{"compound": "Cu3AsSe4", "space_group": "#31", "method": "r2SCAN meta-GGA", "B/G ratio": 2.43, "longitudinal wave velocity [km/s]": 4.32, "shear-wave speed cs [km/s]": 2.22, "average sound speed v_avg [km/s]": 2.49, "Debye temperature (ΘD) [K]": 267, "minimum lattice thermal conductivity [W/(m·K)]": 0.63, "expt.": "Cu3AsSe4 (I-42m): longitudinal speed of sound = 3.5 km/s (298 K, ultrasound), transverse speed of sound = 2.1 km/s (298 K, ultrasound); Cu3AsSe4 (sphalerite, F-43m): Debye temperature = 169 K"}
{"compound": "AgCoY", "space_group": "#63", "method": "r2SCAN meta-GGA", "remark": "metallic, and in good metals electrons carry most of the heat", "B/G ratio": 2.55, "longitudinal wave velocity [km/s]": 3.94, "shear-wave speed cs [km/s]": 2.00, "average sound speed v_avg [km/s]": 2.24, "Debye temperature (ΘD) [K]": 247, "minimum lattice thermal conductivity [W/(m·K)]": 0.61}
{"compound": "NiLaCa2Ba", "space_group": "#123", "method": "r2SCAN meta-GGA", "remark": "metallic, and in good metals electrons carry most of the heat", "B/G ratio": 1.70, "longitudinal wave velocity [km/s]": 3.50, "shear-wave speed cs [km/s]": 2.01, "average sound speed v_avg [km/s]": 2.23, "Debye temperature (ΘD) [K]": 199, "minimum lattice thermal conductivity [W/(m·K)]": 0.37}
{"compound": "CaGeO3", "space_group": "#15", "method": "r2SCAN meta-GGA", "B/G ratio": 2.30, "longitudinal wave velocity [km/s]": 6.13, "shear-wave speed cs [km/s]": 3.21, "average sound speed v_avg [km/s]": 3.59, "Debye temperature (ΘD) [K]": 450, "minimum lattice thermal conductivity [W/(m·K)]": 1.2, "expt.": "CaGeO3 (cubic): longitudinal speed of sound = 8.15 km/s (polycrystal, sample density 4.87 g/cm3); CaGeO3 (perovskite, Pnma): transverse speed of sound = 4.59 km/s (isotropic aggregate)"}
{"compound": "Pt7YP2", "space_group": "#139", "method": "r2SCAN meta-GGA", "remark": "metallic, and in good metals electrons carry most of the heat", "B/G ratio": 4.36, "longitudinal wave velocity [km/s]": 4.14, "shear-wave speed cs [km/s]": 1.74, "average sound speed v_avg [km/s]": 1.96, "Debye temperature (ΘD) [K]": 231, "minimum lattice thermal conductivity [W/(m·K)]": 0.66}
{"compound": "TaS3", "space_group": "P21/m", "method": "r2SCAN+rVV10", "B/G ratio": 1.68, "longitudinal wave velocity [km/s]": 4.19, "shear-wave speed cs [km/s]": 2.41, "average sound speed v_avg [km/s]": 2.68, "Debye temperature (ΘD) [K]": 304, "minimum lattice thermal conductivity [W/(m·K)]": 0.73}
{"compound": "Bi3Y10Sb3", "space_group": "#189", "method": "r2SCAN+rVV10", "remark": "metallic, and in good metals electrons carry most of the heat", "B/G ratio": 1.72, "longitudinal wave velocity [km/s]": 4.17, "shear-wave speed cs [km/s]": 2.38, "average sound speed v_avg [km/s]": 2.65, "Debye temperature (ΘD) [K]": 260, "minimum lattice thermal conductivity [W/(m·K)]": 0.54}
{"compound": "Sn2Cu2Ca3P4", "space_group": "#164", "method": "r2SCAN+rVV10", "B/G ratio": 1.43, "longitudinal wave velocity [km/s]": 4.82, "shear-wave speed cs [km/s]": 2.90, "average sound speed v_avg [km/s]": 3.21, "Debye temperature (ΘD) [K]": 343, "minimum lattice thermal conductivity [W/(m·K)]": 0.76}